DFT results

## splitting of SiI3OH* into SiI3* and OH* on the tetragonal WSi2(112) surface with silicon as the outermost layer
RPBE//rev-vdW-DF2 results
remark: not checked against measurements
reaction energy (each species adsorbed separately): -1.29 eV

## dried amorphous SiO2 with 1.4 × 10¹⁴ free OH/cm² and strained, exposed surface Si, reaction Ru(tmm)(CO)3 → Ru(tmm)(CO)2* + CO (Ru(tmm)(CO)3 = tricarbonyl(trimethylenemethane)ruthenium), A = 1.45 nm² per cell
rev-vdW-DF2//r²SCAN+rVV10 results
remark: not checked against measurements; one patch of a glass that a learned potential made; the slab has a lower form
reaction energy (from the separated reactants to the adsorbed products): 0.88 eV
reaction energy (from the separated reactants to the separated products): 1.01 eV
desorption energy of the gaseous product: 0.14 eV

## CH2N* → HCN* + H* on Cu(111)
optB88-vdW//rev-vdW-DF2 results
remark: not checked against measurements
reaction energy (each species adsorbed separately): 0.57 eV

## pristine Ru(0001), reaction C5H9O2* → C4H9* + CO2 at a full inhibitor layer of pivalic acid (bound by tBuCOOH → C5H9O2* + ½ H2; 3.8 per nm²), A = 1.57 nm² per cell
rev-vdW-DF2//r²SCAN+rVV10 results
remark: r2SCAN+rVV10 missed its lab check on layers' densities and losses; other bonds change too
reaction energy (to the adsorbed products): 1.12 eV
reaction energy (to the separated products): 1.08 eV
desorption energy of the gaseous product: -0.04 eV

## the reaction cyclo[C(CH2CH3)CH2CH2CH2CH2]* → cyclo[C(CH2CH3)CH2CH2CH2CH]* + H* on Al/Ir-terminated IrAl(110)
optB88-vdW//rev-vdW-DF2 results
remark: not checked against measurements
reaction energy (each species adsorbed separately): -0.69 eV

## the reaction NiCl2* → NiCl* + Cl* on Ni/Si-terminated NiSi(111)
r²SCAN+rVV10//rev-vdW-DF2 results
remark: this method puts whole depositions too far uphill
reaction energy (each species adsorbed separately): -0.78 eV

## reaction Mo((CH3)3CN)2(N(CH3)2)2* + H* → Mo((CH3)3CN)2(N(CH3)2)* + HN(CH3)2* on Mo(110)
RPBE//rev-vdW-DF2 results
remark: this method puts whole depositions too far uphill
reaction energy (each species adsorbed separately): -0.67 eV

## the reaction WOF3* → WOF2* + F* on W(110)
optB88-vdW//rev-vdW-DF2 results
remark: this method puts whole depositions too far uphill
reaction energy (each species adsorbed separately): 0.15 eV

## bare TiN(100) surface, reaction IiPr → C9H15N2* + H* (by C-H scission, with the H going to the surface's N; IiPr = 1,3-diisopropylimidazol-2-ylidene), A = 1.16 nm² per cell
RPBE//r²SCAN+rVV10 results
remark: not checked against measurements
reaction energy (from the separated reactants to the adsorbed products): 1.26 eV

## H2(ads) → 2 H(ads) on Ir(111) covered with 7.8 CH nm⁻², in-plane cell area 1.03 nm²
rev-vdW-DF2 results
remark: not checked against measurements
reaction energy (each species adsorbed separately): -0.56 eV

## β-Si3N4(0001) terminated with 6.0 NH2 and 6.0 NH groups per nm², reaction N-SiH2(NEt2)* + N → N-SiH(NEt2)* + NH (hydrogen abstraction by a radical; following N-H* + SiH2(NEt2)2 → N-SiH2(NEt2)* + HNEt2; the grafted Si is bonded to one NH of the surface), in-plane supercell area of 1.50 nm²
RPBE//r²SCAN+rVV10 results
remark: not checked against measurements
reaction energy (from the separated reactants to the separated products): 0.04 eV
reaction energy (from the separated reactants to the adsorbed products, before desorption): -0.07 eV
desorption energy of the gaseous product: 0.11 eV

## *CHCHC → *CCHC + *H on Rh(111) predosed with oxygen to 7.9 atoms nm⁻², in-plane cell area 1.01 nm²
optB88-vdW//rev-vdW-DF2 results
remark: not checked against measurements; the layer rearranges into a higher form than its reference, and a lower one may exist; the search may have missed a lower arrangement of the layer
reaction energy (each species adsorbed separately): 0.75 eV